Calculated properties

## RuAg2O2F4 (C2/m)
LDA results
ΔHf: -1.2 eV atom⁻¹